| Formula | Case | Theory | Remark | Result |
|---|---|---|---|---|
| amorphous HfO2 surface bearing 6.7 OH groups per nm² | reaction O-H* + HfI4 → O-HfI3* + HI at a full inhibitor layer of trimethoxy(propyl)silane (bound by Si(nPr)(OMe)3 + H* → SiC5H13O2* + CH4O; 2.5 per nm²), 1.19 nm² periodic slab, gas held at 10 Pa | transition-state theory on rev-vdW-DF2//r2SCAN+rVV10 | not checked against measurements; an unconfirmed saddle; one patch of a glass that a learned potential made; with estimated vibrations | Arrhenius activation energy for reaction from the adsorbed state (250 °C) 1.05 eV; decadic logarithm of the rate coefficient in s⁻¹ for reaction out of the adsorbed state at 250 °C 2.1; log10 of the backward rate constant (s⁻¹) at 250 °C 1.5; log10 of the reaction probability at 250 °C -12.1 |
| clean copper (111) surface | reaction BuPO3H2 → O2P(OH)Bu* + H* (by O-H scission; BuPO3H2 = butylphosphonic acid), 1.48 nm² periodic slab, gas held at 10 Pa | transition-state theory on r2SCAN+rVV10 | this method missed its lab check on sticking probabilities | Arrhenius activation energy for reaction from the adsorbed state (250 °C) 0.46 eV; log10 of the attempt frequency for reaction from the adsorbed state in s⁻¹ at 250 °C 13.1; decadic logarithm of the rate coefficient in s⁻¹ for reaction out of the adsorbed state at 250 °C 8.7; log10 of the backward rate constant (s⁻¹) at 250 °C 3.6; log10 of the reaction probability at 250 °C 0.0 |
| clean tungsten (110) surface | reaction AlMe2(OiPr) → AlC4H10O* + CH3* (AlMe2(OiPr) = isopropoxodimethylaluminium) at a full inhibitor layer of (dimethylamino)trimethylsilane (bound by SiMe3(NMe2) → SiC5H14N* + ½ H2; 2.0 per nm²), less one molecule per cell,, 1.48 nm² periodic slab, gas held at 10 Pa | transition-state theory on r2SCAN+rVV10 | not checked against measurements; from a constrained structure, not a true saddle; with estimated vibrations | Arrhenius activation energy for reaction from the adsorbed state (250 °C) 0.01 eV; log10 of the attempt frequency for reaction from the adsorbed state in s⁻¹ at 250 °C 13.1; decadic logarithm of the rate coefficient in s⁻¹ for reaction out of the adsorbed state at 250 °C 13.0; log10 of the backward rate constant (s⁻¹) at 250 °C 11.2; base-10 logarithm of the per-site forward rate in s⁻¹ at 250 °C, assuming no reverse reaction 4.3 |
| amorphous SiO2 surface bearing 4.1 OH groups per nm² | reaction O-H* + MoCl5 → O-MoCl4* + HCl at a full inhibitor layer of CF3COOH (bound by CF3COOH + OH* → C2O2F3* + H2O; 3.4 per nm²), less one molecule per cell,, 1.45 nm² periodic slab, gas held at 10 Pa | transition-state theory on r2SCAN+rVV10 | not checked against measurements; one patch of a glass that a learned potential made; the slab has a lower form; with estimated vibrations | Arrhenius activation energy for reaction from the adsorbed state (400 °C) 0.94 eV; log10 of the attempt frequency for reaction from the adsorbed state in s⁻¹ at 400 °C 11.8; decadic logarithm of the rate coefficient in s⁻¹ for reaction out of the adsorbed state at 400 °C 4.8; log10 of the backward rate constant (s⁻¹) at 400 °C 8.8; log10 of the reaction probability at 400 °C -7.3 |
| amorphous Al2O3 surface bearing 7.2 OH groups per nm² | reaction Mo(CO)6 → Mo(CO)5* + CO at a full inhibitor layer of butyl(dimethylamino)dimethylsilane (bound by SiMe2(nBu)(NMe2) + H* → SiC6H15* + C2H7N; 2.7 per nm²), 1.11 nm² periodic slab, gas held at 10 Pa | transition-state theory on rev-vdW-DF2//r2SCAN+rVV10 | not checked against measurements; from a constrained structure, not a true saddle; one patch of a glass that a learned potential made; the slab has a lower form; with estimated vibrations | Arrhenius activation energy for reaction from the adsorbed state (250 °C) 5.93 eV; decadic logarithm of the rate coefficient in s⁻¹ for reaction out of the adsorbed state at 250 °C -44.9; log10 of the reaction probability at 250 °C -58.7 |
| clean (100)-oriented TiN surface | reaction MoCl5 → MoCl4* + Cl* at a full inhibitor layer of butylphosphonic acid (bound by BuPO3H2 → PC4H10O3* + ½ H2; 5.6 per nm²), 1.78 nm² periodic slab, gas held at 10 Pa | transition-state theory on r2SCAN+rVV10 | not checked against measurements; a surface atom is drawn up, over an unknown barrier; from a constrained structure, not a true saddle; the adsorbed precursor is ionized, so this holds only at about one per cell; with estimated vibrations | Arrhenius activation energy for reaction from the adsorbed state (400 °C) 5.55 eV; log10 of the attempt frequency for reaction from the adsorbed state in s⁻¹ at 400 °C 10.8; decadic logarithm of the rate coefficient in s⁻¹ for reaction out of the adsorbed state at 400 °C -30.8 |
| NH2/NH-terminated amorphous Si3N4 (4.3 NH2/nm², 4.3 NH/nm²) | reaction N-[C3H7Cl2Si]* + HfCl4 → N-HfCl3* + [C3H7Cl2Si]Cl at a full inhibitor layer of trichloro(propyl)silane (bound by Si(nPr)Cl3 + H* → SiC3H7Cl2* + HCl; 2.6 per nm²), less one molecule per cell,, 1.16 nm² periodic slab, gas held at 10 Pa | transition-state theory on ωB97M-V//r2SCAN+rVV10 | not checked against measurements; an unconfirmed saddle; its edge-sharing tetrahedra may be unusually reactive; one patch of a glass that a learned potential made; the slab has a lower form; with estimated vibrations | Arrhenius activation energy for reaction from the adsorbed state (250 °C) 1.31 eV; decadic logarithm of the rate coefficient in s⁻¹ for reaction out of the adsorbed state at 250 °C 0.5; log10 of the backward rate constant (s⁻¹) at 250 °C 2.2; log10 of the reaction probability at 250 °C -12.3 |
| clean ruthenium (0001) surface | reaction BuSH → SBu* + H* (by S-H scission; BuSH = butanethiol), 1.01 nm² periodic slab, gas held at 10 Pa | transition-state theory on rev-vdW-DF2//r2SCAN+rVV10 | this method missed its lab check on sticking probabilities | Arrhenius activation energy for reaction from the adsorbed state (250 °C) 0.10 eV; decadic logarithm of the rate coefficient in s⁻¹ for reaction out of the adsorbed state at 250 °C 11.4; log10 of the backward rate constant (s⁻¹) at 250 °C -2.2; log10 of the reaction probability at 250 °C 0.0 |
| Si(100)-(2×1), with one H on each dimer atom | reaction Si-H* + SiMe3(NMe2) → Si-SiMe3* + HNMe2 (SiMe3(NMe2) = (dimethylamino)trimethylsilane), 1.18 nm² cell, gas at 10 Pa | transition-state theory on HSE06-D3(BJ)//r2SCAN+rVV10 | r2SCAN+rVV10 missed its lab check on sticking probabilities | Arrhenius activation energy for reaction from the adsorbed state (250 °C) 1.22 eV; decadic logarithm of the rate coefficient in s⁻¹ for reaction out of the adsorbed state at 250 °C -0.7; log10 of the backward rate constant (s⁻¹) at 250 °C 0.0; log10 of the reaction probability at 250 °C -13.4 |
| clean molybdenum (110) surface | reaction C4H4N* + H2 → pyrrole + H* at a full inhibitor layer of pyrrole (bound by pyrrole → C4H4N* + ½ H2; 4.6 per nm²), 1.54 nm² periodic slab, gas held at 10 Pa | transition-state theory on optB88-vdW//r2SCAN+rVV10 | r2SCAN+rVV10 missed its lab check on layers' densities and losses; a higher saddle may lie on the way | Arrhenius activation energy for reaction from the adsorbed state (250 °C) 0.75 eV; decadic logarithm of the rate coefficient in s⁻¹ for reaction out of the adsorbed state at 250 °C 3.7; log10 of the backward rate constant (s⁻¹) at 250 °C 3.2; log10 of the reaction probability at 250 °C -9.0 |
| m-ZrO2(-111) hydroxylated with 4.5 bridging OH nm⁻² | reaction O-H* + Si(nPr)(OMe)3 → O-Si(nPr)(OMe)2* + MeOH (Si(nPr)(OMe)3 = trimethoxy(propyl)silane), 1.33 nm² periodic slab, gas held at 10 Pa | transition-state theory on r2SCAN+rVV10 | this method missed its lab check on sticking probabilities; includes a rearrangement of the surface | Arrhenius activation energy for reaction from the adsorbed state (250 °C) 0.55 eV; log10 of the attempt frequency for reaction from the adsorbed state in s⁻¹ at 250 °C 13.2; decadic logarithm of the rate coefficient in s⁻¹ for reaction out of the adsorbed state at 250 °C 7.9 |
| hydroxylated hexagonal La2O3(0001) (10.0 OH/nm²) | reaction OH* + aniline → NHPh* + H2O, 1.20 nm² periodic slab, gas held at 10 Pa | transition-state theory on ωB97M-V//r2SCAN+rVV10 | r2SCAN+rVV10 missed its lab check on sticking probabilities; includes a rearrangement of the surface; the slab has a lower form; the surface has many forms, and lower ones may exist | Arrhenius activation energy for reaction from the adsorbed state (250 °C) 0.41 eV; decadic logarithm of the rate coefficient in s⁻¹ for reaction out of the adsorbed state at 250 °C 8.6 |